- parascandolaite (MgKF$_3$): GGA-PBEsol ε$_∞$ (isotropic average) 2.097, polarization-averaged long-wavelength refractive index 1.448, birefringence (n$_e$ − n$_o$) 0.000; vs experiment: electronic permittivity = 2.04 (cubic perovskite), refractive index = 1.392 (at 589 nm)
- trigonal Al$_6$As$_5$P in P31m: HSEsol computed bandgap 2.4 eV
- rucklidgeite (PbBi2Te4) in R-3m: rev-vdW-DF2 volume 35 Å³ per atom
- LaSc3 in Pm-3m: DFT-LDA bulk modulus B 49 GPa